| Formula | System | Functional | Remark | ¹⁷O quadrupolar coupling constant C_Q [MHz] |
|---|---|---|---|---|
| a-InGaZnO4 cooled at a rate of 3 × 10¹² K/s | O atom (bonded to 3 In and 1 Ga; to 2 In and 1 Ga without the defect; 3.62 Å from the defect) at an O vacancy (charge 0; the missing O was bonded to 2 Ga and 1 Zn; nearest metals Zn at 1.4 Å, Ga at 1.6 Å, Ga at 2.6 Å, Ga at 3.2 Å and Zn at 3.5 Å) | LAK on r2SCAN geometries | such values missed their lab check; a learned potential made the glass | 3.47 |